Computed values

transition state of the gas-phase silylation MoO2(acac)2 + SiH2Cl2 → MoO2(SiHCl2)(acac) + Hacac, singlet path; Hacac: acetylacetone (enol), acac: acetylacetonate
functional: ωB97X-D3(BJ)
bond-breaking Mo···O distance: 2.05 angstrom
Mo-O Mayer bond order (breaking bond): 0.45
bond-breaking H···Si distance: 2.29 angstrom
H-Si Mayer bond order (breaking bond): 0.25
forming Mo–Si bond length: 3.45 angstrom
MBO(Mo···Si) for the bond being formed: 0.18